We ran DFT-PBEsol on BiCl6Cs2In (P4/mmm, no. 123) (+1.5% shear strain between [110] and [001]) (remark: doubtful) and found that its density of electronic states g(E) within roughly 0.2 eV on either side of the Fermi level is 0.165 states/eV per atom.
We ran PBE+D3(BJ) on Ga3B3As2Sb4 (Cm) and found that its E_f is 0.15 eV/atom.
We ran revTPSS on Fe2Ni3Pt3 (P4mm, no. 99) (+2% uniaxial strain along [001]) and found that its magnetic moment is 1.17 μ_B/atom.
When C2Ge2PbSi3 (P3m1, no. 156) (on the lattice of SnSi3C2Ge2) is calculated with DFT (LDA), the density of electronic states g(E) within roughly 0.4 eV on either side of the Fermi level is 0.250 states/eV per atom.
We ran DFT-PBE on α-Ti and found that its θD from the mean sound velocity is 366.6 K. Measurements on Ti (P63/mmc) find a Debye temperature of 420 K (hcp, determined near 4 K).
We ran DFT-r2SCAN on Co3Pd2Pt2 (I4/mmm, no. 139) and found that its density of electronic states g(E) within roughly 0.2 eV on either side of the Fermi level is 0.944 states/eV per atom, its spin polarization ratio near the Fermi energy is -59.77 % and its maximum atom-resolved spin moment is 2.064 Bohr magnetons.
When CdCsF3 (Pm-3m, no. 221) is calculated with PET-OMat-S+D3(BJ) (machine-learned potential), the cell volume per atom is 18.6 Å³ per atom.
We ran DFT-PBE on In2TeN (Imma) and found that its cell volume per atom is 30.9 Å³ per atom.
We ran DFT-PBEsol on a sheet of TiSe2 and found that its mean distance to the closest neighbouring atom is 2.532 Å, its thickness excluding van der Waals radii is 3.111 Å, its a is 3.461 Å and its avg. NN distance at the Ti site (6 neighbors) is 2.532 Å.
When wurtzite AlN is calculated with DFT-PBE, the a is 3.132 Å, the unit cell dimension c is 5.024 Å, the volumetric mass density is 3.189 g/cm³, the mean distance to the closest neighbouring atom is 1.904 Å, the min. N–1NN distance is 1.904 Å and the first-shell N bond distance (max.) is 1.916 Å. Experiment gives AlN (P63mc) a = 3.111, c = 4.978 Å and a density of 3.26 g/cm³ (wurtzite, 300 K).
When O9Pb3TiZr2 (Pm, no. 6) (+2% biaxial strain in the (001) plane) is calculated with DFT-PBEsol, the cell volume per atom is 14.1 Å³ per atom.
When AsGa3P2 (Imm2, no. 44) (on the lattice of In3P2As) is calculated with PET-MAD-S 1.6 (machine-learned potential), the Hill shear modulus is 33.78 GPa, the isotropic Young's modulus in the Voigt–Reuss–Hill (VRH) scheme is 68.81 GPa, the Poisson's ratio νH in the Hill approximation is 0.019, the polycrystalline longitudinal elastic wave velocity vl is 4.373 km/s, the speed of sound (shear waves, polycrystal) is 3.062 km/s and the θD from the mean sound velocity is 331.7 K.